Simulation summary

orthorhombic FO₃ScTe (Pnna), chlorine substitutional on oxygen, Wyckoff 8e, x = 0.05, y = 0.16, z = 0.35
functional: HSE06 hybrid DFT
(+/0) level relative to the valence band maximum: 2.92 eV
(+/0) level's depth below the conduction band minimum: 1.67 eV
(0/-) level relative to the valence band maximum: 2.95 eV
(0/-) level's depth below the conduction band minimum: 1.64 eV

rhombohedral Ba₃Mn₂IrO₉ (barium manganese iridium oxide) (R3̄m), (101̄4) surface plane, outermost layer 2 O, subsurface Ba, from the bulk band edges
functional: r2SCAN meta-GGA
EA: 4.14 eV